1. HfTiMnNi (space group P4mm): HSE06 DOS within ~0.2 eV of E_F 0.452 states/eV per atom, ⟨v_F⟩ 4.302 10⁵ m/s, G_Hill 77.62 GPa, VRH Young's modulus 202.5 GPa, elastic stiffness constant C11 302.2 GPa, elastic stiffness constant C12 123.5 GPa
2. tetragonal Y2NiMg (space group P4/mmm), at the lattice parameters of Y2NiZn: PBEsol DOS within ~0.2 eV of E_F 0.693 states/eV per atom, direction-averaged Drude plasma frequency 4.086 eV, intraband plasma frequency ω_p (E ∥ ab) 4.323 eV, intraband plasma energy for polarisation parallel to the c axis 3.566 eV, direction-averaged resistivity scaling figure of merit (ρ_0λ) 13.71 10⁻¹⁶ Ω m², product of resistivity and electron mean free path in the ab plane 12.27 10⁻¹⁶ Ω m²
3. tetragonal Nb3Ru4Cu (space group I4/mmm), (001)-plane biaxial strain: -1.2%: PBEsol DOS within ~0.2 eV of E_F 0.330 states/eV per atom, strain energy E_s 4.926 meV per atom, mean in-plane stress (negative in compression) -4.465 GPa
4. LaPtAs (space group I41md), -1.5% biaxial strain in the (110) plane: HSE03 DOS within ~0.2 eV of E_F 0.368 states/eV per atom, strain energy E_s 6.293 meV per atom, mean in-plane stress (negative in compression) -3.048 GPa
5. rhombohedral Lu2PtAl3 (space group R-3m): MS2 DOS within ~0.2 eV of E_F 0.552 states/eV per atom
6. monoclinic V4Ni (space group C2/m), at the lattice parameters of V4Rh: LDA DOS within ~0.2 eV of E_F 1.413 states/eV per atom
7. tetragonal RhCu2In (space group P4/mmm): HSEsol DOS within ~0.2 eV of E_F 0.188 states/eV per atom, ⟨v_F⟩ 7.892 10⁵ m/s
8. ScCo4Zn (space group F-43m): r²SCAN DOS within ~0.2 eV of E_F 0.978 states/eV per atom, electron spin polarization in an energy window around E_F -54.88 %, highest spin moment of any atom 1.739 Bohr magnetons
9. tetragonal InHfZn (space group I4mm): LDA DOS within ~0.2 eV of E_F 0.495 states/eV per atom, ⟨v_F⟩ 5.424 10⁵ m/s
10. LaZnSi (space group P-6m2), +1% biaxial strain in the (0001) plane: LDA DOS within ~0.2 eV of E_F 0.839 states/eV per atom, ⟨v_F⟩ 2.904 10⁵ m/s, strain energy E_s 2.539 meV per atom, mean in-plane stress (negative in compression) 1.934 GPa
11. tetragonal molybdenum digermanide: PBEsol DOS within ~0.2 eV of E_F 0.236 states/eV per atom, ⟨v_F⟩ 3.984 10⁵ m/s
12. hexagonal CuAg4In3 (space group P-6m2): r²SCAN (remark: doubtful) DOS within ~0.2 eV of E_F 0.375 states/eV per atom
13. trigonal Zr4Si2CN (space group P-3m1): r²SCAN+SOC DOS within ~0.2 eV of E_F 0.364 states/eV per atom
14. orthorhombic Ti3GaC (space group Cmcm), [001] axis strained by -2.4%, remaining dimensions unchanged: r²SCAN-L DOS within ~0.2 eV of E_F 0.654 states/eV per atom
15. cubic MgLa3O (space group Pm-3m): HSE06 (remark: doubtful) DOS within ~0.2 eV of E_F 0.540 states/eV per atom
16. CaPdAl6 (space group P4/mmm), -0.8% biaxial strain in the (001) plane: PBEsol DOS within ~0.2 eV of E_F 0.298 states/eV per atom, strain energy E_s 0.741 meV per atom, mean in-plane stress (negative in compression) -0.830 GPa
17. orthorhombic NbZr2TiN2 (space group Amm2): LAK DOS within ~0.2 eV of E_F 0.419 states/eV per atom
18. tetragonal VPd2Zn (space group P4/mmm), at the lattice parameters of VNi2Zn: SCAN DOS within ~0.2 eV of E_F 0.418 states/eV per atom, ⟨v_F⟩ 5.334 10⁵ m/s
19. orthorhombic Ti3HfC2N2 (space group Cmmm), at the lattice parameters of Ti3NbC2N2: optB88-vdW DOS within ~0.2 eV of E_F 0.320 states/eV per atom
20. orthorhombic VIr: PBEsol+SOC DOS within ~0.2 eV of E_F 0.699 states/eV per atom
21. tetragonal CaZn2WAs4 (space group I-42m): vdW-DF2 DOS within ~0.2 eV of E_F 0.127 states/eV per atom
22. rhombohedral InYO2 (space group R-3m): r²SCAN-L DOS within ~0.2 eV of E_F 0.218 states/eV per atom, ⟨v_F⟩ 5.021 10⁵ m/s
23. tetragonal NbPd2Al (space group P4/mmm), 2 GPa: r²SCAN DOS within ~0.2 eV of E_F 0.563 states/eV per atom, ⟨v_F⟩ 4.933 10⁵ m/s
24. orthorhombic TiPSe (space group Immm): PBEsol DOS within ~0.2 eV of E_F 0.142 states/eV per atom, G_Hill 93.57 GPa, VRH Young's modulus 224.7 GPa, ν_H 0.201, longitudinal sound velocity v_l (polycrystalline) 6.775 km s⁻¹, aggregate shear-wave velocity V_S 4.145 km s⁻¹
25. tetragonal AgAcPH (space group P4/nmm), sheared by +2.4% between the [100] and [001] axes: PBEsol DOS within ~0.2 eV of E_F 0.029 states/eV per atom, strain energy E_s 2.008 meV per atom, shear stress τ 1.480 GPa
26. YAuP2 (space group I-4m2): HSE06 DOS within ~0.2 eV of E_F 0.199 states/eV per atom, ⟨v_F⟩ 5.912 10⁵ m/s
27. tetragonal Lu4CS3 (space group I4/mmm), at the lattice parameters of Sc4CS3: r²SCAN DOS within ~0.2 eV of E_F 0.241 states/eV per atom
28. MoSi2-type Ti2Zn (space group I4/mmm): r²SCAN DOS within ~0.2 eV of E_F 0.840 states/eV per atom, ⟨v_F⟩ 3.050 10⁵ m/s, direction-averaged Drude plasma frequency 3.875 eV, intraband plasma frequency ω_p (E ∥ ab) 4.053 eV, intraband plasma energy for polarisation parallel to the c axis 3.492 eV, direction-averaged resistivity scaling figure of merit (ρ_0λ) 11.04 10⁻¹⁶ Ω m²
29. monoclinic Na2Cu2ZrTe4 (space group C2/m): BEEF-vdW DOS within ~0.2 eV of E_F 0.141 states/eV per atom
30. trigonal AlSnSe3 (space group P-31m), at the lattice parameters of InSnSe3: PBEsol+D3(BJ) DOS within ~0.2 eV of E_F 0.074 states/eV per atom
31. tetragonal Sc2AlGa (space group P4/mmm), at the lattice parameters of Sc2ZnGa: HSE06 DOS within ~0.2 eV of E_F 0.317 states/eV per atom, ⟨v_F⟩ 5.087 10⁵ m/s
32. cubic ScNi4Cu (space group F-43m), 4 GPa: r²SCAN DOS within ~0.2 eV of E_F 0.981 states/eV per atom